Calculated properties

We ran r2SCAN+U on Na2Co(SO4)2·4H2O (P21/c, no. 14) and found that its calculated band gap is 3.98 eV. When FrNbF6 (P42/mcm, no. 132) is calculated with HSE06, the calculated band gap is 7.57 eV. When Ca3BiMn4O12 (Pm, no. 6) is calculated with HSE06, the calculated band gap is 0.00 eV. When Y3Rh2PtZn3 (P-62m, no. 189) is calculated with r2SCAN, the calculated band gap is 0.00 eV. We ran r2SCAN on Sr3Rh7Si2 (R-3m) and found that its calculated band gap is 0.00 eV. When Ra2EuBiO6 (R-3, no. 148) is calculated with HSE06, the calculated band gap is 3.30 eV. We ran HSE06 on Ba2YTiO6 (Fm-3m, no. 225) and found that its calculated band gap is 0.00 eV. When Na2PbUTe4 (P2/m, no. 10) is calculated with HSE06, the calculated band gap is 1.33 eV. We ran HSE06 on C7H6BrNO (P212121, no. 19) and found that its calculated band gap is 3.85 eV. We ran r2SCAN on CaNi5 (P6/mmm) and found that its calculated band gap is 0.00 eV. We ran HSE06 on YIn2GaBr6 (R3, no. 146) and found that its calculated band gap is 3.56 eV. When AgIrF5 (C2/c, no. 15) is calculated with r2SCAN, the calculated band gap is 0.44 eV. We ran HSE06 on CsNaGe2 (P21/c) and found that its calculated band gap is 1.55 eV. We ran HSE06 on ScInS2 (R3m) and found that its calculated band gap is 0.89 eV. When Ba2ThI8 (C2/m) is calculated with r2SCAN+rVV10, the calculated band gap is 3.08 eV. When Ni5S8 (F-43m, no. 216) is calculated with HSE06, the calculated band gap is 0.00 eV.